{"compound": "(1 1 -1)-oriented Cu2Al2Te3Se surface", "space_group": "C2", "method": "r2SCAN+rVV10", "surface energy per unit area [J/m^2]": 0.53}
{"compound": "(0 0 1)-oriented Sr2HfSe4 surface", "space_group": "Pbam", "method": "r2SCAN+rVV10", "surface energy per unit area [J/m^2]": 0.65}
{"compound": "(0001)-oriented CuSbI surface", "space_group": "R-3m", "method": "r2SCAN+rVV10", "surface energy per unit area [J/m^2]": 0.13}
{"compound": "half-Heusler ZrNiGe", "space_group": "F-43m", "system": "(211) surface, no spin", "method": "DFT (r2SCAN)", "remark": "may be polar", "surface energy per unit area [J/m^2]": 2.35}
{"compound": "(0 0 1)-oriented Fe8NiRh3 surface", "space_group": "P4/mmm", "method": "DFT (r2SCAN)", "surface energy per unit area [J/m^2]": 2.42}
{"compound": "In5AsP4", "space_group": "I-4", "system": "(100) surface", "method": "r2SCAN+rVV10", "surface energy per unit area [J/m^2]": 0.99}
{"compound": "MgAl2SiAs4", "space_group": "I-4", "system": "(121) surface", "method": "r2SCAN+rVV10", "surface energy per unit area [J/m^2]": 0.95}
{"compound": "(1 0 1)-oriented Ba10Au5Al surface", "space_group": "Fmm2", "method": "DFT (r2SCAN)", "surface energy per unit area [J/m^2]": 0.34}
{"compound": "(0 0 1)-oriented MgTiRuS4 surface", "space_group": "Imma", "method": "DFT (r2SCAN)", "remark": "perhaps lowered by a distortion", "surface energy per unit area [J/m^2]": 0.59}
{"compound": "(0 2 1)-oriented Ga8Ge2O15 surface", "space_group": "C2/m", "method": "DFT (r2SCAN)", "remark": "perhaps lowered by a distortion", "surface energy per unit area [J/m^2]": 0.62}
{"compound": "(1 1 1)-oriented Cs2SnBr2F2 surface", "space_group": "Pnma", "method": "r2SCAN+rVV10", "surface energy per unit area [J/m^2]": 0.25}
{"compound": "(10-14)-oriented NdGd3Ge4O14 surface", "space_group": "R-3m", "method": "DFT (r2SCAN)", "surface energy per unit area [J/m^2]": 1.27}
{"compound": "Mn6Sc2S9", "space_group": "P-31m", "system": "(2-1-12) surface", "method": "DFT (r2SCAN)", "surface energy per unit area [J/m^2]": 0.45}
{"compound": "(1 1 1)-oriented Pt2Al surface", "space_group": "Fm-3m", "method": "DFT (r2SCAN)", "surface energy per unit area [J/m^2]": 1.80}
{"compound": "(01-12)-oriented Li2Sn2Te3 surface", "space_group": "R-3m", "method": "r2SCAN+rVV10", "surface energy per unit area [J/m^2]": 0.37}
{"compound": "CdIn2SnAs4", "space_group": "I-4", "system": "(121) surface", "method": "r2SCAN+rVV10", "surface energy per unit area [J/m^2]": 0.72}
{"compound": "(1 1 1)-oriented TaSbO5 surface", "space_group": "Cc", "method": "DFT (r2SCAN)", "remark": "may be polar", "surface energy per unit area [J/m^2]": 1.26}
{"compound": "(0 0 1)-oriented Cs2Cr2Te3 surface", "space_group": "P-1", "method": "DFT (r2SCAN)", "surface energy per unit area [J/m^2]": 0.08}
{"compound": "(1 0 3)-oriented ZnSc4Ge3O4 surface", "space_group": "P-4m2", "method": "DFT (PBEsol)", "surface energy per unit area [J/m^2]": 1.03}
{"compound": "(0 1 2)-oriented CsRbCdSnTe4 surface", "space_group": "Fdd2", "method": "r2SCAN+rVV10", "surface energy per unit area [J/m^2]": 0.21}
{"compound": "(0 1 1)-oriented SbTe4 surface", "space_group": "P21/m", "method": "r2SCAN+rVV10", "remark": "perhaps lowered by a distortion", "surface energy per unit area [J/m^2]": 0.31}
{"compound": "(1 1 1)-oriented HfMnCo4Al2 surface", "space_group": "P4/mmm", "method": "DFT (r2SCAN)", "surface energy per unit area [J/m^2]": 2.43}
{"compound": "(1 1 4)-oriented TaMo3 surface", "space_group": "Immm", "method": "DFT (r2SCAN)", "surface energy per unit area [J/m^2]": 3.28}
{"compound": "(1 1 0)-oriented PbGeO4 surface", "space_group": "I41/a", "method": "DFT (r2SCAN)", "surface energy per unit area [J/m^2]": 0.94}
{"compound": "(0001)-oriented Ge2TeI2 surface", "space_group": "R-3m", "method": "DFT (r2SCAN)", "surface energy per unit area [J/m^2]": 0.03}
{"compound": "(3-1-21)-oriented Cs2PbGe surface", "space_group": "R3", "method": "DFT (r2SCAN)", "remark": "perhaps lowered by a distortion", "surface energy per unit area [J/m^2]": 0.23}
{"compound": "(11-20)-oriented VWMo surface", "space_group": "P3m1", "method": "DFT (r2SCAN)", "surface energy per unit area [J/m^2]": 3.21}
{"compound": "(1 0 2)-oriented BeSiN2 surface", "space_group": "P-42c", "method": "r2SCAN+rVV10", "remark": "may be polar", "surface energy per unit area [J/m^2]": 3.36}
{"compound": "(0 0 1)-oriented BeB2CN4 surface", "space_group": "P1", "method": "r2SCAN+rVV10", "surface energy per unit area [J/m^2]": 0.21}
{"compound": "(20-25)-oriented NF3 surface", "space_group": "R3m", "method": "r2SCAN+rVV10", "surface energy per unit area [J/m^2]": 0.07}
{"compound": "Ru2SiS4", "space_group": "Fd-3m", "system": "(310) surface", "method": "DFT (r2SCAN)", "surface energy per unit area [J/m^2]": 0.71}
{"compound": "(0 1 0)-oriented LiMgScWN4 surface", "space_group": "Pc", "method": "DFT (r2SCAN)", "surface energy per unit area [J/m^2]": 0.84}